First-principles data

Task: estimate the PBEsol result for KLa₂MnO₅ (space group Immm) (magnetic moments in a 120° spiral).
Answer: magnetization M 0.00 μ_B/atom

Q: What does LDA give for In₃Ni₄Sn₃ (space group P3m1) (remark: doubtful)?
A: The D(E) averaged from about 0.2 eV below to about 0.2 eV above EF is 0.432 states/eV per atom.

Q: What does MACE-MPA-0 (machine-learned potential) give for HgIn₄Sb₄Te (space group R3m)?
A: The bulk modulus K is 40 GPa.

Task: estimate the HSE06 result for BiSc₅Se₄ (space group Immm) (remark: doubtful: it includes the strain energy of another functional's geometry).
Answer: formation energy per atom -1.53 eV atom⁻¹